Computed values

With HSEsol, we obtain for CVMo [#10] a volume of 11.2 Å³/atom.